[r²SCAN+rVV10] Rb2HgTiS4 (Fddd): mean Bader charge on rubidium atoms = 0.85 e, mean Bader charge on mercury atoms = 0.37 e, mean Bader charge on titanium atoms = 1.76 e, mean Bader charge on sulfur atoms = -0.96 e